*CH3C(C)C(CH)CH3 + *O → *CH3C(C)C(C)CH3 + *OH on Ru(0001)
functional: harmonic transition-state theory on RPBE//rev-vdW-DF2
log10(k_f/s⁻¹) at 200 °C, per site at unit coverages: -1.4
log10(k_f/s⁻¹) at 300 °C, per site at unit coverages: 1.2
log10(k_f/s⁻¹) at 400 °C, per site at unit coverages: 3.0
log10 of the backward rate constant in site⁻¹ s⁻¹ at 300 °C and unit coverages: 4.2

reaction Rh(acac)(cod)* → Rh(CH3C(O)CHC(CH2)O)(cod)* + H* on Rh(111) precovered with 0.6 acac per nm², 1.57 nm² cell, acac: acetylacetonate, cod: 1,5-cyclooctadiene
functional: harmonic transition-state theory on RPBE//rev-vdW-DF2
remark: may be too fast, as any rise to the separated fragments isn't counted; the reactant is unbound in this method, so this means little
log10 of the forward rate coefficient in s⁻¹ at 200 °C: 8.3
log10 of the forward rate coefficient in s⁻¹ at 300 °C: 9.1
log10 of the forward rate coefficient in s⁻¹ at 400 °C: 9.7

O-transfer step from adsorbed CH3C(O)CC(CH3)O to the Mo(110) surface, CH3C(O)CC(CH3)O* → CH3CCC(CH3)O* + O*
functional: harmonic transition-state theory on r2SCAN+rVV10//rev-vdW-DF2
remark: the same calculation in rev-vdW-DF2 missed its lab check on barriers
log10 of the forward rate coefficient in s⁻¹ at 200 °C: 10.7
log10 of the forward rate coefficient in s⁻¹ at 300 °C: 11.1
log10 of the forward rate coefficient in s⁻¹ at 400 °C: 11.3
log10 of the backward rate constant in site⁻¹ s⁻¹ at 300 °C and unit coverages: -5.8

reaction Ir(C2H4)* → Ir* + C2H4* on Ir(111) precovered with 3.9 CO per nm², 1.03 nm² of surface per periodic cell
functional: harmonic transition-state theory on rev-vdW-DF2
remark: this method missed its lab check on clean surfaces' barriers; DFT didn't follow the whole path
log10 of the forward rate coefficient in s⁻¹ at 200 °C: -2.3
log10 of the forward rate coefficient in s⁻¹ at 300 °C: 0.2
log10 of the forward rate coefficient in s⁻¹ at 400 °C: 2.0
log10 of the backward rate constant in site⁻¹ s⁻¹ at 300 °C and unit coverages: 10.4